1. 2H-AlN, Ge–O complex (Ge_{Al}–O_{N}), charge +1, spin 1/2, about Cs symmetry, nucleus: Al with 1 O at 1.84 Å and 3 N at 1.86 to 1.89 Å, 3.3 Å from the atom with the most spin: HSE (remark: this charge is never the stable one; the isotropic part lacks core polarization) ²⁷Al isotropic hyperfine coupling constant -4.54 MHz, ²⁷Al anisotropic hyperfine constant b (A∥ = a + 2b) 0.59 MHz